{"compound": "LaBi", "system": "(001) slab, around 10 Å in thickness", "method": "DFT (PBE)", "E_vac − EF [eV]": 3.60}
{"compound": "InCu3O2", "space_group": "R-3m", "system": "neutral copper vacancy (V_Cu), 24-atom supercell, referenced to the pure elements", "method": "DFT (PBEsol)", "formation enthalpy [eV]": 0.13}
{"compound": "Ge5SiP6", "space_group": "Cm", "system": "nanosheet, 2-layer slab", "method": "HSE06@PBE", "calculated minimum direct band gap [eV]": 1.518}
{"compound": "ordered NiGe0.5Si0.5(010) surface", "space_group": "Pmc2_1", "system": "film thickness 5.7 Å", "method": "DFT (PBEsol)", "average nearest-neighbor distance [Å]": 2.260, "film thickness measured between the outermost atomic centers [Å]": 4.197, "shortest interatomic contact [Å]": 2.216}
{"compound": "VSi2", "system": "(0001) film, about 8 Å thick, with Nb for the outermost V", "method": "revPBE", "E_vac − EF [eV]": 3.55}
{"compound": "LaCuSb2(100) surface", "space_group": "P4/nmm", "system": "film thickness 4.3 Å", "method": "DFT (PBEsol)", "E_vac − EF [eV]": 4.11}
{"compound": "Hf2ZrNb2S10", "space_group": "Cm", "method": "DFT (LDA)", "mean density of states in a window of roughly ±0.4 eV centred on EF [states/eV per atom]": 0.311}
{"compound": "TaWS3Se", "space_group": "P3m1", "system": "substitutional antimony impurity at the sulfur site (Sb_S) (site 3 of 6), with 5.56% antimony", "method": "optB88-vdW", "mean density of states in a window of roughly ±0.4 eV centred on EF [states/eV per atom]": 0.359}
{"compound": "ordered In0.5Al0.5N", "space_group": "R3m", "system": "substitutional zinc impurity at the indium site (Zn_In), site fraction 1/7", "method": "DFT (r2SCAN)", "remark": "doubtful: the moment doesn't fit the electron count, so bands are partly filled on this k-mesh", "total spin magnetic moment of the cell [μ_B]": 0.777, "highest spin moment of any atom [μ_B]": 0.117}
{"compound": "Na2LiF3(10-10) surface", "space_group": "P-3m1", "system": "film thickness 11.0 Å", "method": "HSE06@PBE", "calculated minimum direct band gap [eV]": 7.237}
{"compound": "Cd3ZnSe2Te2", "space_group": "Cmm2", "method": "PBE+D4", "formation energy [eV atom⁻¹]": -0.47}
{"compound": "Ga2Al3As2SbP2", "space_group": "Cm", "method": "DFT (PBE)", "calculated bandgap [eV]": 0.79}
{"compound": "Pd6Te5Se", "space_group": "R32", "method": "DFT (PBEsol)", "mean density of states in a window of roughly ±0.4 eV centred on EF [states/eV per atom]": 0.525, "alloy formation enthalpy from the P63/mmc parent compounds PdSe and PdTe [meV per atom]": 7.164}
{"compound": "AlBN2(010) surface", "space_group": "Pmc2_1", "system": "film thickness 5.0 Å", "method": "DFT (LDA)", "ionization energy [eV]": 5.39}
{"compound": "YBiGa2O6", "space_group": "R3", "method": "DFT (PBE)", "formation energy [eV atom⁻¹]": -2.01}
{"compound": "wurtzite AlAs", "system": "substitutional selenium impurity at the arsenic site (Se_As), site fraction 1/18", "method": "DFT (PBE)", "remark": "doubtful", "total spin magnetic moment of the cell [μ_B]": 0.370, "highest spin moment of any atom [μ_B]": 0.008}